Within HSE06 with spin–orbit coupling, mobile electrons in orthorhombic silicon diselenide is found to have a thermoelectric power at room temperature and a carrier density of 1e+18 cm⁻³ of -452 uV/K, a thermoelectric power at room temperature and a carrier density of 1e+19 cm⁻³ of -258 uV/K, a thermoelectric power at room temperature and a carrier density of 1e+20 cm⁻³ of -96 uV/K and a thermoelectric power at room temperature and a carrier density of 1e+21 cm⁻³ of -28 uV/K. Mobile electrons in triclinic Ba3N8O8Si8Sr (space group No. 1) was studied in r²SCAN with spin–orbit coupling, where its thermoelectric power at room temperature and a carrier density of 1e+18 cm⁻³ equals -522 uV/K, its thermoelectric power at room temperature and a carrier density of 1e+19 cm⁻³ equals -324 uV/K, its thermoelectric power at room temperature and a carrier density of 1e+20 cm⁻³ equals -129 uV/K and its thermoelectric power at room temperature and a carrier density of 1e+21 cm⁻³ equals -15 uV/K.